Simulation summary

With r²SCAN, we obtain for zirconium diffusion along the Σ5 (210)[001] symmetric tilt grain boundary in fcc aluminum (remark: this method missed its lab check) a segregation energy relative to the most stable site in bulk Al (negative = favourable) of -0.60 eV.
With r2SCAN+rVV10 with HSE06 band edges + a hydrogenic model with r2SCAN's band mass, we obtain for interstitial Mg in galena (PbS) (Fm-3m) (in the growth that favours it most, with chemical potentials relative to the elements of -2.06 eV for Mg) (remark: a lower state may be missing; not checked against measurements) a defect formation energy of the +1 charge state for E_F at the valence band edge of 1.50 eV and a defect formation energy of the 0 charge state for E_F at the valence band edge of 2.31 eV.
Calculations on an ordered alloy formed by replacing 1 out of every 16 W atoms with Ag in W (Im-3m) (W15Ag cell in Pm-3m, no net charge) with GGA-PBEsol yield an average lattice constant a (per host unit cell) of 3.158 Å.
Calculations on a C atom (bonded to 3 H and N; one of 4 alike) of intact adsorbed Hf(NEtMe)4 on clean TiN(100) (θ = 0.56 nm⁻²) with r2SCAN ΔSCF on r2SCAN+rVV10 geometries (remark: not checked against measurements; the hole is probably overscreened in this small cell) yield a core-level C 1s binding-energy shift (relative to C bonded to 3 H and N in gaseous Hf(NEtMe)4, a mean over 4 such atoms, after adding the adsorbate-free surface's work function) of -1.52 eV and a final-state (screening) part of the C 1s shift (relative to C bonded to 3 H and N in gaseous Hf(NEtMe)4, a mean over 4 such atoms, after adding the adsorbate-free surface's work function) of -1.84 eV.
Calculations on the gas-phase ligand exchange SiH2(CH3)2 + AlH3 → SiH3CH3 + AlH2(CH3) with PBE0-D3(BJ)//ωB97X-D3(BJ) (remark: not checked against measurements) yield a reaction enthalpy ΔH_r (298 K) of -1.4 kJ/mol.
Calculations on vanadium incorporated on the Zr sublattice in monoclinic ZrO2 (charge -1, spin 1, about C1 symmetry, nucleus: V with 7 O at 2.02 to 2.33 Å, part of the defect and with the most spin) with HSE (remark: not checked against measurements) yield an eQV_zz/h (⁵¹V) of -5.00 MHz and an EFG asymmetry (V_xx − V_yy)/V_zz of 0.75.
With optB86b-vdW on r2SCAN geometries, we obtain for vacancy-mediated migration of Be in Ni2Al3 (P-3m1) (Al-site substitutional–vacancy pair, vacancy also on the Al site) (remark: not checked against measurements) a vacancy–solute binding energy, positive for attraction of -0.01 eV.
Calculations on the product complex of the gas-phase reaction Hf(MeCp)2(CH3)2 + SiH(NH2)3 → HfH(MeCp)2(CH3) + Si(CH3)(NH2)3 (singlet; second reactant: a molecular model of a hydride on nitride; surface modeled: silicon nitride) with ωB97X-D3(BJ) yield a Si-C bond distance (bond that forms during the reaction) of 1.86 Å and a MBO of the Si–C bond that forms in the reaction of 1.16.
With PBEsol (partly with r2SCAN force constants) + T-matrix, we obtain for Be on In's site in ZnInGaO4 (R3m) (ordered model, charge -1, Be relaxed off the site) (remark: not checked against measurements; the defect's scattering is probably a little low; a charged defect's resonance can depend on the cell's size; the real, disordered material conducts heat much less well) a ν_res, lowest resonant scattering frequency of phonons, sharp or broad, from phase shifts of 3.9 THz.
Calculations on a Hf atom (in C9H24HfN3; bonded to 3 N, and to 2 N of the surface) of reacted Hf(NEtMe)4 (split into C9H24HfN3 (on Al and N) and C3H8N (on Al)) on clean AlN(10-10) (θ = 0.59 nm⁻²) with r2SCAN ΔSCF on r2SCAN+rVV10 geometries (remark: its lab check passed, but had no case like this; its calibration, in a metal, may not carry over; other products may be lower; less sure for a transition metal in a compound) yield an E_B(Hf 4f7/2) (adsorbate-free surface E_vac = 0, calibrated to one experimental line) of 21.29 eV.
Calculations on a Zn atom (with a share of the trapped electrons; neighbours O at 1.92, 2.04 and 2.36 Å; nearest metal Zn at 2.43 Å; 1.55 Å from the defect) at an O vacancy with one H 2.4 Å away (charge -1; as H on metal; the missing O was bonded to 1 In and 2 Zn; the metals nearest to the vacant site are Zn at 1.5 Å, Zn at 1.6 Å, In at 2.4 Å, Zn at 2.8 Å and Zn at 2.9 Å) in amorphous In-Ga-Zn-O (In:Ga:Zn = 5:1:6) with r2SCAN ΔSCF (remark: not checked against measurements; a learned potential made the glass; it may ionize in a larger cell; metals trap two of the electrons, and in HSE06 such forms are almost never as stable as charge +1; without the cell's charged background, about 0.2 eV higher per unit of positive charge) yield a Zn 2p core-level binding energy shift relative to the Zn average in the defect-free film of -0.04 eV.
With r²SCAN, we obtain for a threefold-coordinated Si atom with one dangling bond and three Si neighbours, near the interface between Si2N2O and Si(001) (1.0 Å into the Si from interface 2, total charge 0, reaction: Si• + H2O → Si-OH + H) (remark: one path at one site in one model; the bonds that change differ from those named; the released atom ends up bonded, not free; not checked against measurements) an E_TS − E_FS of 1.24 eV.